Compound & Theory & Remark & Dissociation energy at 0 K [eV] \\
\hline
gas-phase release of a singly charged chlorine cation from SiH$_2$ClBr⁺ to form SiH$_2$Br & ωB97M-V//ωB97X-D3(BJ) & not checked against measurements & 7.05 \\
gas-phase dissociation Ga(OAc)3⁺ (rearranged) → Ga(OAc)2⁺ + OAc & ωB97M-V//ωB97X-D3(BJ) & not checked against measurements & 1.54 \\
the gas-phase dissociation MnBr(CO)4⁺ → Mn(CO)4⁺ + Br & ωB97M-V//ωB97X-D3(BJ) & not checked against measurements; far from the other functionals; a ground state's spin is unsure & 2.59 \\
gas-phase release of a singly charged oxygen cation from RuO$_2$Cl$_2$⁺ to form RuOCl$_2$ & ωB97M-V//ωB97X-D3(BJ) & not checked against measurements; a ground state's spin is unsure & 6.72 \\